Simulation summary

Crystal & System & Theory & Remark & Principal ¹¹B hyperfine coupling constant of smallest magnitude [MHz] & Intermediate-magnitude principal value of the ¹¹B hyperfine tensor [MHz] & Largest-magnitude principal value of A(¹¹B) [MHz] & Core spin-polarisation contribution to the ¹¹B Fermi contact term [MHz] \\
\hline
c-boron nitride & substitutional Be impurity at the B site adjacent to a N vacancy defect, charge -1, spin 1/2, about Cs symmetry, nucleus: B with 4 N at 1.56 to 1.57 Å, 2.5 Å from the atom with the most spin & hybrid DFT (HSE06) & in a test radical the isotropic part was over 25% off the all-electron value & 10.9 & 11.6 & 14.8 & -0.89 \\